Within hybrid DFT (HSE06), stannite-type Cu2MnSnSe4 is found to have an atomic volume of 24.2 Å³/atom.
Within DFT-PBEsol, Ta7Pt (I4/mmm) is found to have an elastic constant C33 of 311.6 GPa, an elastic constant C44 of 99.89 GPa, an isotropic Poisson ratio (VRH) of 0.328, a longitudinal sound speed in the polycrystalline material of 4.398 km/s, a polycrystalline transverse sound velocity of 2.226 km/s and a θD^el of 287.9 K.
φ-AgIn2 (under 1 GPa) was studied in DFT (r2SCAN), where its density of states within about 0.2 eV of the Fermi energy equals 0.375 states/eV per atom.
Within optPBE-vdW, beta-HgS (F-43m) (+1% biaxial strain in the (001) plane) is found to have an E(ε) − E(0) of 0.478 meV/atom and a mean in-plane stress σ∥ (positive = tensile) of 0.305 GPa.